Computed values

* aqueous-phase reaction of H₃PO₄, aided by H₃O⁺, with the silicon nitride model compound Si(OH)₃-N(SiH₃)₂ to break the Si–N bond, explicit solvation by 3 extra waters, 1 molar etchant in preassociated form, associative channel: ωB97M-V/SMD//B3LYP-D4 (remark: this method missed its lab check; ωB97M-V's Si-N barriers are far below those from measured etch rates) ΔG‡ at 25 °C (maximum rise in G from the reactants or any prior minimum) 58.0 kJ mol⁻¹, log10 of the Eyring rate constant per bond (s⁻¹) at 25 °C and 1 M preassociated etchant 2.6
* monoclinic HfO2 (space group P21/c), Ba on Hf's site next to S on O's site, charge 0, on the O site with 3 Hf at 2.04 to 2.14 Å, atom: O with 2 Hf at 1.99 to 2.02 Å and 1 Ba at 2.62 Å, 2.6 Å from the defect: PBEsol ΔSCF on r2SCAN geometries (remark: such values missed their lab check) O 1s core-level shift relative to the same site in the perfect crystal -0.72 eV, O 1s BE shift referenced to the mean over O sites in the pristine host -0.95 eV
* AlIr (space group Pm-3m), random substitution of iridium by chlorine, 12% of Ir sites, equivalent to 6.1 per 100 total lattice sites: DFT (PBEsol) (remark: many defects may have changed form on relaxing; not fully relaxed) root-mean-square displacement of atoms from their ideal lattice positions 0.24 Å, maximum principal strain of any cell against the equal-volume ideal crystal, uncertainty up to 2 percentage points 1.3 %
* beta-Ga₂O₃, Fe–In defect pair (Fe_Ga–In_Ga), charge +1, spin 2, on the Ga site with 6 O at a mean 2.00 Å and the Ga site with 6 O at a mean 2.00 Å, about C1 symmetry, nucleus: In with 6 O at 2.06 to 2.21 Å, part of the defect, 3.12 Å from the atom with the most spin: DD-PBE0 on HSE06 geometries (remark: the ground state is unsure) quadrupolar coupling constant CQ of ¹¹⁵In 168 MHz, net spin within the atom's Voronoi cell 0.004 electrons
* clean Rh(111), surface Rh atom (bonded to 9 Rh, and to Cl of the adsorbate; level with the adsorbate-free surface's top heavy atom; one of 6 alike) beside intact adsorbed WCl6, surface concentration Γ = 1.01 nm⁻²: r2SCAN ΔSCF on r2SCAN+rVV10 geometries (remark: its lab check passed, but had no case like this; at best metastable, as a reacted form is lower) Rh 3d5/2 core-level binding energy relative to EF (calibrated against one experimental peak) 306.96 eV, ΔEB(Rh 3d5/2) relative to the substrate line -0.26 eV, initial-state term of ΔEB(Rh 3d5/2) relative to the substrate line -0.36 eV, relaxation contribution to the Rh 3d5/2 chemical shift with respect to the substrate peak 0.10 eV
* HfO₂ in the polar orthorhombic Pca2_1 structure with Al replacing 6.25% and Gd replacing 6.25% of the cations, charge-balanced by vacancies on 3.12% of the O sites, unstressed, disorder represented by a single Hf₂₈Al₂Gd₂O₆₂ quasirandom cell: HSE06 hybrid DFT (remark: not checked against measurements; the polar phase is strongly distorted; the cell is held, and may deform if free) mean high-frequency relative permittivity 4.28
* an O vacancy holding one H in amorphous In-Hf-Zn oxide (In:Hf:Zn = 3:1:2), charge -1, with H bonded to In at 1.85 Å, Zn at 2.14 Å, Hf at 2.16 Å, and 2.46 Å from the nearest O: r2SCAN meta-GGA (remark: a learned potential made the glass; this method's wavenumbers just missed their lab check) highest-frequency H vibrational mode (harmonic) 1553 cm-1, Bader net charge on hydrogen -0.54 e
* amorphous mixed oxide of indium, gallium and zinc in the atomic proportions 1:2:1, Zn atom (bonded to 4 O; 3.92 Å from the defect) at an O vacancy (charge +2; the missing O was bonded to 1 In, 1 Ga and 1 Zn; nearest metals Zn at 2.5 Å, In at 2.8 Å, Ga at 2.9 Å, Ga at 3.2 Å and Zn at 3.3 Å): r2SCAN meta-GGA (remark: such values missed their lab check; a learned potential made the glass; the sign means little, as η is near 1) C_Q (e²qQ/h) of ⁶⁷Zn -18.8 MHz, EFG tensor asymmetry 0.91
* TaN (space group P-6m2), Y migration by the vacancy mechanism, on Ta's site, paired with a vacancy of Ta: optB86b-vdW on r2SCAN geometries (remark: not checked against measurements; activation energies built on it missed their lab check) barrier to migration parallel to the (001) plane 3.79 eV, upper bound on the barrier to 3D long-range migration, Em 3.99 eV, E_saddle,max (solute hops) − E_min (solute–vacancy pair) 1.75 eV
* clean W(110), band of the C-C stretch of CH3 bonded to C (mixed with the rock of CH3 bonded to C; skeletal bend at S bonded to C and three W; one mode per cell) at the reacting site after the step EtSH → SEt* + H* (EtSH dissociates at a bond to H), 1.1 nm² surface cell: DFT (PBEsol) (remark: such values missed their lab check in r2SCAN+rVV10; the product may have lower forms) harmonic frequency ω 1044 cm-1
* In-As bond oxidation in an aqueous medium with HO₂⁻ as the oxidant (InAs represented by an In(OH)₂(H₂O)-AsH₂ cluster), 3 further explicit waters, etchant at 1 mol/L, a second alternative to the lowest path found, multistep oxidation: ωB97M-V/C-PCM//B3LYP-D4 (remark: this method missed its lab check; probably too high, as this functional overestimates saddles with a long O-O bond; the metal has fewer neighbors than in many solids, so may react far more easily than its film; the metal may hold too few waters; ωB97M-V's barriers on metals are below measured ones) ΔG‡ at 25 °C (maximum rise in G from the reactants or any prior minimum) 123.8 kJ mol⁻¹
* a-InZnO (In:Zn = 1:1), O atom (bonded to 2 In and 2 Zn at 1.94 to 2.30 Å), pristine, quenched model 6: r2SCAN meta-GGA (remark: such values missed their lab check; a learned potential made the glass) ¹⁷O C_Q 1.58 MHz, EFG tensor asymmetry 0.73